Formula  Space group  Theory  Average distance from Mo to its 8 nearest neighbors [Å]  Average distance from W to its 8 nearest neighbors [Å]
Nb2Mo7W5  Pm  r2SCAN  2.750  2.753
Mo3WS6  Pm  r2SCAN  2.570  2.535